Calculations on Ga$_{2}$Zn$_{3}$Ag$_{3}$ (010) (No. 12) (slab thickness = 6.8 Å) with DFT-PBEsol yield a surface energy per unit area of 0.96 J/m2. With DFT (LDA), we obtain for TiSi$_{2}$C$_{3}$ (11-20) (No. 156) (slab thickness = 6.3 Å) (remark: doubtful: it includes the strain energy of another functional's geometry) a surface energy per unit area of 2.56 J/m2. With DFT-PBEsol, we obtain for wurtzite-derived cadmium germanium nitride (010) (slab thickness = 10.3 Å) a surface energy per unit area of 1.56 J/m2. With r²SCAN-L, we obtain for RbGeF$_{2}$Cl (010) (No. 11) (slab thickness = 18.0 Å) (remark: doubtful: it includes the strain energy of another functional's geometry) a surface energy per unit area of 0.16 J/m2. Calculations on GaAgCa$_{2}$N (001) (No. 11) (slab thickness = 14.7 Å) with N12 (remark: doubtful: it includes the strain energy of another functional's geometry) yield a surface energy per unit area of 0.59 J/m2. Calculations on Al$_{2}$BAs$_{3}$ (100) (No. 44) (slab thickness = 11.2 Å) with DFT-PBEsol yield a surface energy per unit area of 0.75 J/m2. Calculations on SnMg$_{3}$Se$_{4}$ (100) (No. 121) (slab thickness = 9.2 Å) with DFT-r2SCAN yield a surface energy per unit area of 0.85 J/m2. With DFT-PBEsol, we obtain for Zn$_{2}$Ag$_{2}$SrBa (11-20) (No. 164) (slab thickness = 6.9 Å) a surface energy per unit area of 0.75 J/m2.